Simulation summary

Q: What does RPBE//rev-vdW-DF2 give for the reaction MoF5* + BH2* → MoF4* + BH2F* on Mo(110) precovered with 23.2 B per nm² (1.12 nm² cell) (remark: this method puts whole depositions too far uphill; a ligand has nearly left the adsorbed molecule; an adsorbed state may be short-lived; a bond is so stretched that an adsorbate may be little more than its pieces)?
A: The reaction energy (each species adsorbed separately) is -1.35 eV.

Q: What does RPBE//rev-vdW-DF2 give for the reaction CH3C(CH3)CHC(CH3)CH3* → Hdmpd* + H* on Ru(10-15) (Hdmpd: 2,4-dimethyl-1,3-pentadiene) (remark: not checked against measurements)?
A: The reaction energy (each species adsorbed separately) is -0.53 eV.

Task: estimate the optB88-vdW//rev-vdW-DF2 result for the loss of one H atom from adsorbed CH2CH(CH)O to the Rh(211) surface, leaving CH2CH(C)O* and H* (remark: not checked against measurements).
Answer: reaction energy (each species adsorbed separately) -0.36 eV